Simulation summary

In4Sb2Se9 [P2_1/m, monoclinic], (1 0 2)-oriented surface; r2SCAN+rVV10 (remark: perhaps lowered by a distortion); surface energy 0.4 J/m²
LaPdIn [P-62m], (11-21) surface; r2SCAN; surface energy 1.0 J/m²
Lu2Co3Al [R-3m, rhombohedral], (10-11)-oriented surface; r2SCAN; surface energy 1.8 J/m²
LaAg [Pm-3m, cubic], (2 1 1)-oriented surface; LDA (remark: perhaps lowered by a distortion); surface energy 1.0 J/m²
BaSrCuSi [R3m, rhombohedral], (01-18)-oriented surface; r2SCAN; surface energy 0.5 J/m²
Mg3Hg12RuS16 [Fmm2], (311) surface; r2SCAN+rVV10 (remark: perhaps lowered by a distortion); surface energy 0.4 J/m²
Ag4In4(TeO4)(SeO4)7 [Cm], (20-1) surface; r2SCAN; surface energy 0.3 J/m²
Nb2AuAl3 [P63/mmc], (10-11) surface; r2SCAN; surface energy 2.1 J/m²
PtS [P42/m], (121) surface; r2SCAN; surface energy 1.1 J/m²
Mg3HgS4 [I-42m, tetragonal], (1 1 0)-oriented surface; r2SCAN+rVV10; surface energy 0.7 J/m²
fresnoite-type K2V3O8, (2 0 1)-oriented surface; r2SCAN+U; surface energy 0.5 J/m²
tetragonal TlInSe2 [I4/mcm], (110) surface; r2SCAN (remark: may be polar); surface energy 0.6 J/m²
CuPN2 [I-42d], (213) surface; r2SCAN (remark: may be polar); surface energy 1.6 J/m²
CuZn2AlSe4 [I-4], (102) surface; r2SCAN; surface energy 0.5 J/m²
Mn3Co8Si5 [Pm-3m, cubic], (2 1 0)-oriented surface; r2SCAN; surface energy 2.5 J/m²
Ag3SbS4 [Pmn21], (010) surface; r2SCAN; surface energy 0.2 J/m²
IrAl2 [Pnma, orthorhombic], (1 1 2)-oriented surface; r2SCAN; surface energy 1.8 J/m²
NbPdGe [Pnma], (001) surface; r2SCAN+rVV10; surface energy 2.3 J/m²
AgMg2InSe4 [Cm], (100) surface; r2SCAN+rVV10 (remark: may be polar); surface energy 0.6 J/m²
SrRh2Ga2 [Fddd], (110) surface; r2SCAN; surface energy 1.2 J/m²
In3Al8BiSb12 [P1, triclinic], (1 0 0)-oriented surface; r2SCAN; surface energy 0.5 J/m²
Fe3Ni3B2 [P2_1, monoclinic], (1 0 -1)-oriented surface; r2SCAN; surface energy 2.5 J/m²
CoPd8 [I4/mmm, tetragonal], (1 1 0)-oriented surface; r2SCAN; surface energy 1.7 J/m²
KMg2Au3 [Cmcm, orthorhombic], (1 2 0)-oriented surface; r2SCAN; surface energy 0.7 J/m²
La2ZrO5 [Pnma, orthorhombic], (2 1 6)-oriented surface; r2SCAN+rVV10; surface energy 1.1 J/m²
TiNbC [P3m1], (10-13) surface; r2SCAN; surface energy 2.3 J/m²
Cu3TaSe2S2 [Cmm2, orthorhombic], (1 0 0)-oriented surface; r2SCAN; surface energy 0.6 J/m²
TaGe [Immm, orthorhombic], (0 1 1)-oriented surface; r2SCAN; surface energy 1.6 J/m²
DyCu4Hg [F-43m], (211) surface; r2SCAN; surface energy 1.6 J/m²
In7AlSe20 [Cm, monoclinic], (0 0 1)-oriented surface; r2SCAN+rVV10; surface energy 0.2 J/m²
Ba8ZrTi7O24 [I4mm], (211) surface; r2SCAN+rVV10; surface energy 1.5 J/m²
half-Heusler LiGaSn [F-43m], (110) surface; r2SCAN+rVV10; surface energy 0.9 J/m²